At the B3LYP-D4/C-PCM with no outer waters level, aqueous [Ba(C6H6O7)(H2O)8] (distorted bicapped square antiprismatic, singlet, ligand bound by 1 alcohol OH and 1 carboxyl O, protonated at carboxyl O and coordinated alcohol O; ligand, in any protonation state: citrate) shows a bond distance between the barium centre and the carboxyl O donor atom of 2.769 angstrom, a bond length from Ba to the ligand's alcohol OH of 2.861 angstrom, a shortest Ba–O(water) distance of 2.851 angstrom and a longest Ba–OH2 bond length of 3.031 angstrom.